Computed values

| compound | system | method | remark | electron affinity [eV] |
|---|---|---|---|---|
| MoS2 | sheet, +1.5% uniaxial strain in its plane, at right angles to a shortest lattice vector | WC | - | 4.3 |
| Ge4SSeTe2 | sheet, in-plane ε_xx = ε_yy = +1% | HSE06@PBE | - | 3.6 |
| AuAlSe2 | sheet, in-plane ε_xx = ε_yy = +3% | rSCAN | doubtful | 4.8 |
| cobalt dibromide (CoBr2) | sheet | PBE+U | - | 4.6 |
| molybdenum diselenide (MoSe2) | sheet | HSE06 hybrid DFT | - | 3.6 |
| NiCl2 | sheet | HSE06 hybrid DFT | - | 4.0 |
| SnGeSe2 | sheet, in-plane ε_xx = ε_yy = +2% | HSE06 hybrid DFT | doubtful | 3.5 |
| InTe | sheet | PBE0@PBE | - | 3.2 |